Computed values

Crystal; Symmetry; Method; Result
barium calcium copper germanide BaCaCuGe3; Fmmm, no. 69; DFT-r2SCAN; "unscreened intraband plasma energy 1.57 eV; minimum unscreened ħω_p over polarizations 1.02 eV; lowest-energy plasmon 12.05 eV; solar-weighted absorptance of an optically thick sample 56 %; visible light transmittance of a 10 nm film 26 %; hyperbolic window width 0.00 eV"
Ag-Zn-Ga compound AgZn4Ga; C2/m, no. 12; DFT-r2SCAN; "silver 4d density of states at the Fermi energy per eV per silver atom 0.046; zinc 3d density of states at the Fermi energy per eV per zinc atom 0.008; gallium 4s density of states at the Fermi energy per eV per gallium atom 0.075; gallium 4p density of states at the Fermi energy per eV per gallium atom 0.37"
cesium europium chloride Cs2EuCl5; Pnma, no. 62; r2SCAN+rVV10; "shortest Eu–Cl bond length 2.63 Å; shortest Cs–Cl bond length 3.43 Å"
cerium cobalt silicide Ce2Co3Si5; Ibam, no. 72; DFT-r2SCAN; density of electronic states at εF 0.36 per eV per atom